At the r2SCAN level, TiCr3Ag3S8 in Cm shows a magnetization M of 0.00 Bohr magnetons per atom.